DFT results

Within PBEsol on HSE06 geometries, Al-site Ti paired with Al-site Zr in wurtzite aluminum nitride (charge 0, spin 1, about Cs symmetry, nucleus: Zr with 5 N at 2.03 to 2.70 Å, part of the defect, 2.81 Å from the atom with the most spin) (remark: the ground state is unsure) is found to have a net spin on the atom (in its Voronoi cell) of 0.434 electrons. Within DFT-HSE06, Hf-site Lu paired with Hf-site Ti in monoclinic hafnium oxide [P2₁/c] (charge 0, spin 1/2, about C1 symmetry, nucleus: Ti with 7 O at 1.82 to 2.24 Å, part of the defect, 2.08 Å from the atom with the most spin) is found to have a net spin on the atom (in its Voronoi cell) of -0.034 electrons, a net s spin on the atom (in its PAW sphere) of -0.002 electrons, a net p spin on the atom (in its PAW sphere) of -0.003 electrons and a net d spin on the atom (in its PAW sphere) of -0.033 electrons. Within PBEsol on HSE06 geometries, Hf-site Mn in ordered Hf₀.₅Zr₀.₅O₂ [Pc] (polar orthorhombic phase, Hf and Zr in alternate (001) planes, charge +1, spin 2, about C1 symmetry, nucleus: Zr with 7 O at 2.02 to 2.33 Å, 3.28 Å from the atom with the most spin) (remark: a state with opposed spins is lower; the ground state is unsure) is found to have a net spin on the atom (in its Voronoi cell) of 0.006 electrons. Co on Ti's site in rutile TiO2 [P42/mnm] (charge +2, spin 3/2, about Cs symmetry, nucleus: Ti with 6 O at 1.82 to 2.17 Å, 2.17 Å from the atom with the most spin) was studied in PBEsol on HSE06 geometries (remark: a lower, rearranged state exists), where its net spin on the atom (in its Voronoi cell) equals -0.022 electrons.